Computed values

[Cu(C₂F₃O₂)(H₂O)₃] dissolved in water, distorted tetrahedral, singlet, ligand bound by 1 carboxyl O; ligand, in any protonation state: trifluoroacetate; ωB97M-V/SMD//B3LYP-D4 with no outer waters; Wiberg index of the copper–carboxyl oxygen bond: 0.17; Cu–Ow Wiberg bond index (min): 0.07; highest WBI among the Cu–H2O bonds: 0.13
[Cu(C₂H₂O₂S)(H₂O)₃] dissolved in water, square pyramidal, doublet, ligand bound by 1 carboxyl O and 1 thiol S; ligand, in any protonation state: thioglycolate; ωB97M-V/SMD//B3LYP-D4 with no outer waters; Wiberg index of the copper–carboxyl oxygen bond: 0.24; Wiberg bond order from Cu to the ligand's thiol S: 0.50; Cu–Ow Wiberg bond index (min): 0.06; highest WBI among the Cu–H2O bonds: 0.14